r2SCAN meta-GGA predicts that orthorhombic Y2Ga6As7N (No. 38) has a near-Fermi-level density of states (DOS, window half-width ≈ 0.4 eV) of 0.139 states/eV per atom. GGA-PBEsol gives the monoclinic RhBi2(010) surface (thickness t = 10.2 Å) a work function φ of 4.32 eV. GGA-PBEsol gives tetragonal IrCo2Ni (No. 123) a bulk elastic modulus of 245 GPa. WC gives the orthorhombic Ba3Pd2Ga2(100) surface (No. 71) (thickness t = 6.5 Å) (remark: doubtful: it includes the strain energy of another functional's geometry) an E_surf of 0.78 J/m2. r²SCAN+D3(BJ)-ATM gives arsenic on the oxygen site (next to 4 Sc) in monoclinic scandium dioxide (No. 12) (site fraction 1/16) a substitution energy E_sub of 5.75 eV. GGA-PBEsol gives tetragonal AuCuIn4 (No. 123) a heat of formation of -0.13 eV/atom. r2SCAN meta-GGA gives monoclinic Mg2Co3CuO6 (No. 6) (remark: not the ground state) a volumetric mass density of 5.602 g/cm3, a ⟨dNN⟩ of 2.039 Å, a unit cell dimension a of 3.014 Å, a cell length b of 4.174 Å, a lattice constant c of 9.079 Å and a conventional unit-cell parameter β of 92.69 °. r²SCAN+rVV10 predicts that neutral interstitial potassium in rhombohedral potassium chromium disulfide (No. 160) (28-atom supercell, referenced to the pure elements) has an E_form of 2.42 eV. HSE06 hybrid DFT predicts that chlorine on the selenium site (site 2 of 2) in monoclinic Pb3S2Se (No. 8) (site fraction 1/6) has a calculated widest band gap in the vicinity of the Fermi level of 0.901 eV and a calculated highest occupied to lowest unoccupied eigenvalue gap of 0.000 eV. HSE12 predicts that a sheet of Mo2SSeTe2 (remark: doubtful) has a conduction band minimum below the vacuum level of 3.78 eV. GGA-PBEsol gives a neutral vacant selenium site (site 2 of 5) in trigonal Cd3Zn3SSe5 (No. 156) (36-site supercell) a calculated highest occupied to lowest unoccupied eigenvalue gap of 0.643 eV. r²SCAN+D3(BJ)-ATM predicts that bismuth on the rhenium site in a sheet of ZrReSe4 (site fraction 1/6) has a near-Fermi-level density of states (DOS, window half-width ≈ 0.4 eV) of 0.364 states/eV per atom. r2SCAN meta-GGA predicts that the (010) surface of NiCu5Al4 (Cm) (4.1 Å film) has an E_surf of 1.51 J/m2. r²SCAN+D4 gives In8TeS2Se5 (Pm) a heat of formation of -0.66 eV/atom. rev-vdW-DF2 gives monoclinic Sn3Ge5Te8 (No. 8) a V/N of 29.6 Å^3/atom. r²SCAN+rVV10 gives V substituting for Ti in TiAl2 (P63/mmc) (1 in 12) a substitution energy E_sub of 1.01 eV. optB88-vdW predicts that neutral antisite antimony on the niobium sublattice in A15 Nb3Sb (32-site supercell) (remark: doubtful: the average over energy may be far from the value at the Fermi level itself, and can even change the other way) has a near-Fermi-level density of states (DOS, window half-width ≈ 0.4 eV) of 0.656 states/eV per atom. GAM predicts that cobalt on the manganese site (8-fold site) in trigonal MnFe5Ge3 (No. 162) (site fraction 1/4) has a near-Fermi-level density of states (DOS, window half-width ≈ 0.4 eV) of 0.927 states/eV per atom, a spin polarization ratio near the Fermi energy of -41.94 %, a total spin moment ms of the cell of 47.99 Bohr magnetons and a maximum spin magnetic moment on a single atom of 2.878 Bohr magnetons. OFR2 gives Ba2Cu2PAs (Amm2) a near-Fermi-level density of states (DOS, window half-width ≈ 0.4 eV) of 0.191 states/eV per atom. r²SCANh predicts that carbon on the nitrogen site (5-fold site) in orthorhombic Ca2NbN3 (No. 36) (C doping level: 8.33%) has a calculated widest band gap in the vicinity of the Fermi level of 1.649 eV, a calculated highest occupied to lowest unoccupied eigenvalue gap of 1.489 eV, a total spin moment ms of the cell of 1 Bohr magnetons and a maximum spin magnetic moment on a single atom of 0.485 Bohr magnetons. LC-ωPBE gives monoclinic In4Ga4P3As5 (No. 6) a calculated widest band gap in the vicinity of the Fermi level of 5.482 eV and a calculated highest occupied to lowest unoccupied eigenvalue gap of 5.482 eV. r2SCAN meta-GGA predicts that a (010) film of TiMo3 (about 9 Å thick ({110} on the underlying cubic axes)) has a calculated band gap of 0.00 eV. OFR2 gives the (010) surface of Sr2ZnAl3 (Cm) (9.4 Å film) a calculated band gap of 0.00 eV. GGA-PBEsol predicts that chlorine on the sulfur site in tetragonal Al2SSe2 (No. 109) (site fraction 1/6) (remark: doubtful) has a calculated widest band gap in the vicinity of the Fermi level of 1.964 eV.